When Al3Y6O (Cmc21, #36) is calculated with r2SCAN, the E_surf for the lowest-energy termination of the most easily formed face is 0.94 J m⁻² and the WF of the most easily formed facet in its most stable termination is 3.11 eV. We ran r2SCAN on Zr2Hf2C3 (C2/c, #15) and found that its E_surf for the lowest-energy termination of the most easily formed face is 1.95 J m⁻² and its WF of the most easily formed facet in its most stable termination is 3.42 eV. We ran r2SCAN on Sn2RuLa (Cmcm, #63) and found that its E_surf for the lowest-energy termination of the most easily formed face is 0.68 J m⁻². When ordered HfGe0.25Si1.75 (P-1, #2) is calculated with r2SCAN, the E_surf for the lowest-energy termination of the most easily formed face is 1.15 J m⁻² and the WF of the most easily formed facet in its most stable termination is 4.74 eV. When rock-salt TiN (Fm-3m) is calculated with r2SCAN, the E_surf for the lowest-energy termination of the most easily formed face is 1.52 J m⁻² and the WF of the most easily formed facet in its most stable termination is 2.74 eV. When Mg2Pd5Te (Pbam) is calculated with r2SCAN, the E_surf for the lowest-energy termination of the most easily formed face is 0.38 J m⁻² and the WF of the most easily formed facet in its most stable termination is 4.57 eV. We ran r2SCAN+rVV10 on YCCl (C2/m, #12) and found that its E_surf for the lowest-energy termination of the most easily formed face is 0.11 J m⁻² and its WF of the most easily formed facet in its most stable termination is 4.54 eV. We ran r2SCAN on CrMoB2 (Amm2, #38) and found that its E_surf for the lowest-energy termination of the most easily formed face is 3.30 J m⁻². We ran r2SCAN on ScZr11 (P6/mmm) and found that its E_surf for the lowest-energy termination of the most easily formed face is 1.56 J m⁻² and its WF of the most easily formed facet in its most stable termination is 3.17 eV. We ran r2SCAN on YC (C2/m) and found that its E_surf for the lowest-energy termination of the most easily formed face is 0.75 J m⁻² and its WF of the most easily formed facet in its most stable termination is 3.57 eV. We ran r2SCAN on ScNb3C4 (Cmmm) and found that its E_surf for the lowest-energy termination of the most easily formed face is 1.52 J m⁻² and its WF of the most easily formed facet in its most stable termination is 3.53 eV. We ran r2SCAN on Al3IrZr2 (P63/mmc, #194) and found that its E_surf for the lowest-energy termination of the most easily formed face is 1.69 J m⁻². We ran r2SCAN on CrScC2 (P63/mmc, #194) and found that its E_surf for the lowest-energy termination of the most easily formed face is 1.90 J m⁻² and its WF of the most easily formed facet in its most stable termination is 3.85 eV. When ZrIrSi (Pnma) is calculated with r2SCAN, the E_surf for the lowest-energy termination of the most easily formed face is 2.18 J m⁻². We ran r2SCAN on Nb3HfN6 (P21/m, #11) and found that its E_surf for the lowest-energy termination of the most easily formed face is 0.99 J m⁻² and its WF of the most easily formed facet in its most stable termination is 4.91 eV. We ran r2SCAN on Pt2ScSi (Cmcm, #63) and found that its E_surf for the lowest-energy termination of the most easily formed face is 1.59 J m⁻² and its WF of the most easily formed facet in its most stable termination is 4.38 eV. We ran r2SCAN on InAlO2 (R-3m) and found that its E_surf for the lowest-energy termination of the most easily formed face is 0.56 J m⁻² and its WF of the most easily formed facet in its most stable termination is 3.90 eV. When MnHfGe (P-62m, #189) is calculated with r2SCAN, the E_surf for the lowest-energy termination of the most easily formed face is 1.72 J m⁻² and the WF of the most easily formed facet in its most stable termination is 4.38 eV. When PtPbTe (P213, #198) is calculated with r2SCAN+rVV10, the E_surf for the lowest-energy termination of the most easily formed face is 0.76 J m⁻². We ran r2SCAN on GaNbHfC (P-3m1, #164) and found that its E_surf for the lowest-energy termination of the most easily formed face is 1.85 J m⁻² and its WF of the most easily formed facet in its most stable termination is 4.33 eV. We ran r2SCAN on MoNbTa (Fmm2, #42) and found that its E_surf for the lowest-energy termination of the most easily formed face is 2.40 J m⁻² and its WF of the most easily formed facet in its most stable termination is 4.76 eV. When Mo7W5 (P2/m, #10) is calculated with r2SCAN, the E_surf for the lowest-energy termination of the most easily formed face is 3.16 J m⁻² and the WF of the most easily formed facet in its most stable termination is 4.12 eV. We ran r2SCAN+rVV10 on SnLaBa (I4/mmm, #139) and found that its E_surf for the lowest-energy termination of the most easily formed face is 0.42 J m⁻². When Sn2Ni2ZrSc (R3m, #160) is calculated with r2SCAN, the E_surf for the lowest-energy termination of the most easily formed face is 1.26 J m⁻² and the WF of the most easily formed facet in its most stable termination is 4.17 eV.